At the PBE level, lithium copper bismuth sulfide (LiCuBi2S6) in R3, rhombohedral (+1.2% biaxial strain parallel to (0001)) shows a mean density of states in a window of roughly ±0.2 eV centred on E_F of 0.826 states/eV per atom, a strain energy E_s of 1.320 meV/atom and a mean in-plane stress (negative in compression) of 0.710 GPa. At the r2SCAN level, the Mg-Bi compound MgBi in P-6m2, hexagonal (-1% biaxial strain parallel to (0001)) (remark: doubtful: it relaxed to a cell whose proportions differ from the given one's by over 8%) shows a mean density of states in a window of roughly ±0.2 eV centred on E_F of 0.567 states/eV per atom, an average band velocity magnitude at E_F of 8.777 10⁵ m/s, a strain energy E_s of 0.313 meV/atom and a mean in-plane stress (negative in compression) of -0.190 GPa.